{"compound": "CH3C(C)C(CH2)CH2 adsorbed on Ru(10-15)", "method": "rev-vdW-DF2", "nearest surface Ru distance from adsorbate C [Å]": 2.00, "maximum C–C bond distance in the adsorbate [Å]": 1.51}